Calculated properties

Crystal; System; Method; Remark; Defect level (+4/+3) above EV of a-InGaZn4O7 [eV]
C interstitial near the amorphous HfO2/amorphous InGaZn4O7 interface; 1.1 Å into the amorphous InGaZn4O7 from interface 2, bonded to 3 O at charge +4, bonded to 1 In + 2 O at charge 0; HISS; "one site in one model; one charge is only metastable; not converged with the cell's size; an unsure charge correction; its depth differs with its charge; the same calculation in HSE06 missed its lab check"; 4.95